crystal & space group & system & functional & remark & surface energy γ [J/m2] \\
\hline
MoP$_2$ & Cmc2$_1$ & (1 1 1) face & r²SCAN+rVV10 & - & 1.93 \\
PdIn3Sn4 & I4/mmm & (301) surface & r²SCAN+rVV10 & perhaps lowered by a distortion & 0.23 \\
Ag3Pb2Cl7 & Cm & (201) surface & r²SCAN+rVV10 & - & 0.40 \\
YScO2(O2) & Cm & (201) surface & r2SCAN meta-GGA & - & 1.04 \\
tetragonal AgInS$_2$ & - & (1 0 1) face & r2SCAN meta-GGA & - & 0.43 \\
Sc$_2$SBr$_2$ & P3m1 & (01-11) face & r²SCAN+rVV10 & - & 0.05 \\
ScNiCu & Cmcm & (0 1 0) face, spin polarisation off & r2SCAN meta-GGA & - & 1.78 \\
CuCdAuSiSe$_4$ & I-4 & (1 0 5) face & r2SCAN meta-GGA & - & 0.27 \\